Computed values

crystal & case & method & remark & mean ICOHP for F-Si pairs where the added F binds to 1 Si [eV] & mean ICOBI per F–Si bond, added F with 1 Si neighbours \\
\hline
4H-SiC(0001), with one H on each top Si atom, after adsorbing 6.1 HF per nm² & in-plane supercell area: 0.98 nm2 & r²SCAN+rVV10 & a rebuilt layer, which a real surface needn't reach; from a provisional projection; on the hexagonally stacked one of this polytype's two terraces & -8.99 & 0.69 \\
(2×1)-reconstructed Si(100) with OH/H-capped dimers (one of each per dimer, every OH on the same side of the row) after OH→F exchange of 3.4 per nm² & in-plane supercell area: 1.18 nm2 & r²SCAN+rVV10 & from a provisional projection & -8.02 & 0.65 \\
initially bare Si0.5Ge0.5(100), with buckled dimers (p(2×2)), after adsorbing 1.6 HF per nm² & in-plane supercell area: 1.23 nm2 & r²SCAN+rVV10 & from a provisional projection; one random arrangement of the alloy & -7.93 & 0.65 \\
SiO$_2$(101) (α-cristobalite, 4.9 F/nm² termination + 4.9 adsorbed HF/nm²) & in-plane supercell area: 1.63 nm2 & r²SCAN+rVV10 & a rebuilt layer, which a real surface needn't reach; from a provisional projection & -9.04 & 0.67 \\
HF/β-Si$_3$N$_4$(10$\bar{1}$0) (1.5 molecules nm⁻² adsorbed on the clean surface) & in-plane supercell area: 1.32 nm2 & r²SCAN+rVV10 & a rebuilt layer, which a real surface needn't reach; from a provisional projection & -8.86 & 0.67 \\